Computed values

formula  symmetry  system  theory  theoretical bandgap energy [eV]
NiAu  R-3m, #166  on the lattice of PtAu  DFT-LDA  0.0